{"compound": "ligand exchange Rh(hfac)(CO)₂ + AlH(CH₃)₂ → RhH(CO)₂ + Al(hfac)(CH₃)₂ in the gas phase", "system": "hfac: hexafluoroacetylacetonate", "method": "ωB97X-D3(BJ)", "entropy of reaction at 298 K and 1 bar [J/(mol K)]": 13.1, "ZPE contribution to the enthalpy of reaction [kJ/mol]": 0.9}
{"compound": "the gas-phase ligand exchange IrCl(CO)3 + Si2H6 → IrH(CO)3 + SiH3SiH2Cl", "method": "ωB97X-D3(BJ)", "entropy of reaction at 298 K and 1 bar [J/(mol K)]": 22.4, "ZPE contribution to the enthalpy of reaction [kJ/mol]": 0.1}
{"compound": "gas-phase abstraction Cu(iPr-amd) + NH₂ → Cu(CH₃CH(CH₃)NC(CH₂)NCH(CH₃)CH₃) + NH₃", "system": "iPr-amd: N,N'-diisopropylacetamidinate", "method": "ωB97X-D3(BJ)", "entropy of reaction at 298 K and 1 bar [J/(mol K)]": -1.8, "ZPE contribution to the enthalpy of reaction [kJ/mol]": 3.7}
{"compound": "protonolysis reaction TiCl₃I(g) + HI(g) → TiCl₂I₂(g) + HCl(g)", "method": "ωB97X-D3(BJ)", "entropy of reaction at 298 K and 1 bar [J/(mol K)]": -1.0, "ZPE contribution to the enthalpy of reaction [kJ/mol]": 2.0}